According to PBEsol on rescaled r2SCAN geometries, P at an interstitial site (Pᵢ) in cubic CoAl (cobalt aluminide) (Pm3̄m) (PH₃ and H₂ partial pressures of 1 bar each, compound formation neglected) (remark: not checked against measurements; run without spin, though r2SCAN would give the crystal moments; the small cell strains the interstitial, raising its energy) has a common logarithm of the equilibrium P-to-host atom ratio in solid solution at 100 °C of -70.9, a common logarithm of the equilibrium P-to-host atom ratio in solid solution at 400 °C of -38.8 and a common logarithm of the equilibrium P-to-host atom ratio in solid solution at 800 °C of -23.7.
At the r2SCAN+rVV10 on rescaled r2SCAN geometries level, P at an interstitial site (Pᵢ) in trigonal Ta₂N (ditantalum nitride) (P3̄1m) (host N forced off its site and replaced there by P, exposed to 1 bar PH₃ + 1 bar H₂, compound formation suppressed) (remark: not checked against measurements; the lowest interstitial has a host atom off its site, which may take a high barrier to reach; in the undisturbed crystal it would dissolve less, bind to vacancies more strongly and perhaps move faster) shows a common logarithm of the equilibrium P-to-host atom ratio in solid solution at 100 °C of -28.2, a common logarithm of the equilibrium P-to-host atom ratio in solid solution at 400 °C of -15.4 and a common logarithm of the equilibrium P-to-host atom ratio in solid solution at 800 °C of -9.4.